Simulation summary

* HgZnBe2S4 (space group #111): PBEsol ε(0) 10.3